Simulation summary

r²SCAN+rVV10 predicts that the reaction Si-C + H2O → Si-OH + H-C of one molecule with one Si-C bond in hydrogenated amorphous silicon carbonitride (SiCN:H) with 39% H (modelled as Si36N22C28H54) (at one 1.89 Å bond picked as typical, with the attacked Si bonded to 3 N and 1 C, and the leaving C to 2 H and 2 Si at angles of 107°, 110° and 115° to the bond, with the molecule beside it, before it reacts) (remark: the glass is a bond-switching model) has a distance from the attacked Si to the leaving C of 1.89 Å, a distance from the attacked Si to the molecule's O of 5.64 Å, a distance from the molecule's O to the transferred H of 0.97 Å and a distance from the leaving C to the transferred H of 5.91 Å.
r2SCAN gives an O atom (bonded to 3 Ga at 1.85 to 1.94 Å) (the lower in coupling of 2 such) in amorphous Ga2O3 (defect-free, quenched sample 1) (remark: such values missed their lab check; a learned potential made the glass; the sign means little, as η is near 1) a quadrupole coupling C_Q of ¹⁷O of 4.18 MHz and a field-gradient asymmetry η of 0.93.